Calculated properties

RuCrSb2 (space group Pmc2_1, No. 26) (AFM ↑↓↑↓) was studied in PBEsol, where its electronic density of states near the Fermi level (within about 0.4 eV) equals 0.746 states/eV per atom, its largest local spin magnetic moment μ_spin equals 2.523 Bohr magnetons and its magnetic energy difference ΔE vs. the FM-start calculation equals 99.96 meV per Cr atom.
Within LDA, Pb8SiC7 (space group P3m1, No. 156) (pressurized to 2 GPa) is found to have an electronic density of states near the Fermi level (within about 0.4 eV) of 0.327 states/eV per atom.
Within LAK, V2MoSe8 (space group Cmm2, No. 35) is found to have an electronic density of states near the Fermi level (within about 0.4 eV) of 0.364 states/eV per atom.
Zr2MnCu (space group P4/mmm, No. 123) (P4/mmm ordering, 33% unlike pairs) was studied in WC, where its electronic density of states near the Fermi level (within about 0.4 eV) equals 0.922 states/eV per atom.
Within AM05, MoTi5ZrN7 (space group R3m, No. 160) is found to have an electronic density of states near the Fermi level (within about 0.4 eV) of 0.432 states/eV per atom.
Within optB88-vdW, VPt4Se8Te2 (space group P3m1, No. 156) is found to have an electronic density of states near the Fermi level (within about 0.4 eV) of 0.419 states/eV per atom, a degree of spin polarisation around E_F of 36.91 % and a largest local spin magnetic moment μ_spin of 1.662 Bohr magnetons.
Ni6Pd2Sn3Sb (space group Pmm2) (-0.5% uniaxial strain along [001]) was studied in PBEsol, where its electronic density of states near the Fermi level (within about 0.4 eV) equals 0.648 states/eV per atom, its strain energy per atom equals 0.190 meV atom⁻¹ and its uniaxial normal stress (compression negative) equals -0.736 GPa.
Within r2SCAN, HfW4Si3C8 (space group P3m1) (+3% biaxial strain in the (0001) plane, other dimensions held) is found to have an electronic density of states near the Fermi level (within about 0.4 eV) of 0.451 states/eV per atom, a strain energy per atom of 32.00 meV atom⁻¹ and an avg. in-plane stress (+ = tension) of 13.13 GPa.
MnSe (manganese(II) selenide) (space group P6_3/mmc, No. 194) (FM configuration) was studied in PBEsol+SOC, where its electronic density of states near the Fermi level (within about 0.4 eV) equals 0.826 states/eV per atom, its largest local spin magnetic moment μ_spin equals 3.571 Bohr magnetons and its max. abs. orbital moment on a single atom equals 0.023 Bohr magnetons.
Within LDA, SnMo2Se8 (space group P-3m1, No. 164) is found to have an electronic density of states near the Fermi level (within about 0.4 eV) of 0.534 states/eV per atom.
Zr3IrCo2 (space group P-3m1, No. 164) (lattice fixed to that of Ti3IrCo2) was studied in PBEsol, where its electronic density of states near the Fermi level (within about 0.4 eV) equals 0.838 states/eV per atom, its degree of spin polarisation around E_F equals -0.36 % and its largest local spin magnetic moment μ_spin equals 0.523 Bohr magnetons.
Within rev-vdW-DF2, TaWMo2S8 (space group Cm) is found to have an electronic density of states near the Fermi level (within about 0.4 eV) of 0.280 states/eV per atom.
SrCaFeGeO6 (space group P4/nmm, No. 129) was studied in PBEsol+SOC, where its electronic density of states near the Fermi level (within about 0.4 eV) equals 0.221 states/eV per atom, its largest local spin magnetic moment μ_spin equals 2.859 Bohr magnetons, its max. abs. orbital moment on a single atom equals 0.028 Bohr magnetons and its relative energy vs. F-43m ordering equals -30.39 meV atom⁻¹.
Within PBEsol, Ag3Ge (space group Pmmn, No. 59) is found to have an electronic density of states near the Fermi level (within about 0.4 eV) of 0.265 states/eV per atom.
RuIrNi3Al5 (space group P1) was studied in BEEF-vdW, where its electronic density of states near the Fermi level (within about 0.4 eV) equals 0.535 states/eV per atom.
Within PBEsol, Sn3Si5C6Ge2 (space group P3m1) (+1.6% biaxial strain in the (0001) plane) is found to have an electronic density of states near the Fermi level (within about 0.4 eV) of 0.128 states/eV per atom.
Within PBEsol+SOC, DyPtSb (space group I-4m2, No. 119) (pressurized to 3 GPa) is found to have an electronic density of states near the Fermi level (within about 0.4 eV) of 1.822 states/eV per atom, a largest local spin magnetic moment μ_spin of 4.640 Bohr magnetons and a max. abs. orbital moment on a single atom of 2.560 Bohr magnetons.
Within vdW-DF2, HfWSi2C4 (space group P3m1, No. 156) (P3m1 ordering, 20% unlike pairs) is found to have an electronic density of states near the Fermi level (within about 0.4 eV) of 0.348 states/eV per atom.
TiHfSn2S8 (space group P2/m, No. 10) (lattice fixed to that of TiVSn2S8) was studied in rev-vdW-DF2, where its electronic density of states near the Fermi level (within about 0.4 eV) equals 0.203 states/eV per atom.
Within PBEsol, HfTi4N (space group C2/c, No. 15) ((010) plane strained biaxially by +1.2%) is found to have an electronic density of states near the Fermi level (within about 0.4 eV) of 0.950 states/eV per atom, a strain energy per atom of 2.648 meV atom⁻¹ and an avg. in-plane stress (+ = tension) of 2.576 GPa.
Within rVV10, BiSb3S3 (space group R-3m) is found to have an electronic density of states near the Fermi level (within about 0.4 eV) of 0.118 states/eV per atom.
Within mBEEF, Zr8FeCoZn2 (space group I4/mmm, No. 139) is found to have an electronic density of states near the Fermi level (within about 0.4 eV) of 0.718 states/eV per atom, a degree of spin polarisation around E_F of -10.31 % and a largest local spin magnetic moment μ_spin of 1.436 Bohr magnetons.
Within vdW-DF2, NiGaSi2O6 (space group R3, No. 146) (R3 ordering, 100% unlike pairs) is found to have an electronic density of states near the Fermi level (within about 0.4 eV) of 0.301 states/eV per atom, a degree of spin polarisation around E_F of -90.71 % and a largest local spin magnetic moment μ_spin of 1.018 Bohr magnetons.
Within r2SCAN, ZrTi3Co2Ni2Ge4 (space group Pm) is found to have an electronic density of states near the Fermi level (within about 0.4 eV) of 0.688 states/eV per atom.